DFT results

At the DFT-r2SCAN level, VMo3Cu4Al4 in I4mm (remark: without LO-TO splitting) shows a highest zone-center phonon of 320 cm⁻¹. According to DFT-PBEsol, CaMgSn in P63mc (remark: without LO-TO splitting) has a highest zone-center phonon of 259 cm⁻¹. At the DFT-r2SCAN level, Zr8Fe3Ge in P422 (remark: without LO-TO splitting) shows a highest zone-center phonon of 226 cm⁻¹. At the DFT (LDA) level, GaB3As2PSb in Cm (remark: without LO-TO splitting) shows a highest zone-center phonon of 675 cm⁻¹. At the PET-OMAD-S (machine-learned potential) level, zirconium mononitride in P-62m (+1.2% biaxial strain in the (0001) plane) (remark: without LO-TO splitting) shows a highest zone-center phonon of 628 cm⁻¹. At the DFT-r2SCAN level, In7As2Sb5 in R3m (+0.75% uniaxial strain along [11-20]) (remark: without LO-TO splitting) shows a highest zone-center phonon of 208 cm⁻¹. At the rVV10 level, antimony sulfide bromide in C2/m (remark: without LO-TO splitting) shows a highest zone-center phonon of 291 cm⁻¹. At the HISS level, NaRuF6 in R-3 (remark: doubtful: it relaxed to a cell whose proportions differ from the given one's by over 8%; without LO-TO splitting) shows a highest zone-center phonon of 713 cm⁻¹.